compound & symmetry & theory & result \\
\hline
MgCr(CO3)2 & P21/c & r2SCAN+U+rVV10 & calculated smallest direct band-gap energy Eg,dir 1.96 eV \\
Cu2 O5 Zr2 & #2 & r²SCAN & calculated smallest direct band-gap energy Eg,dir 1.86 eV \\
Ba2Sr2BeO5 & P-1 & r²SCAN & calculated smallest direct band-gap energy Eg,dir 3.49 eV \\
Ba1 F8 W1 & #14 & r²SCAN & calculated smallest direct band-gap energy Eg,dir 4.07 eV \\
Cd1 Ge1 Li2 & #216 & r2SCAN+D4 & calculated smallest direct band-gap energy Eg,dir 0.11 eV \\
Cu1 Ge2 O5 & #51 & r2SCAN+rVV10 & calculated smallest direct band-gap energy Eg,dir 0.81 eV \\
CrRu3Si2 & P-3m1 & r²SCAN & calculated smallest direct band-gap energy Eg,dir 0.33 eV; calculated band-gap energy (incl. SOC) 0.05 eV \\
MgZn2Se3 & Cc & HSE & calculated smallest direct band-gap energy Eg,dir 2.79 eV \\
Ag6 Au2 S1 Te3 & #5 & HSE & calculated smallest direct band-gap energy Eg,dir 0.64 eV \\
Cu1 Li1 Te1 & #216 & HSEsol & calculated smallest direct band-gap energy Eg,dir 2.12 eV; crystal density 5.93 g/cm^3 \\
Cu2 Hf1 O4 & #2 & r²SCAN & calculated smallest direct band-gap energy Eg,dir 1.07 eV \\
Fe1 O6 Sb2 Sc1 & #14 & r2SCAN+U+rVV10 & calculated smallest direct band-gap energy Eg,dir 2.30 eV \\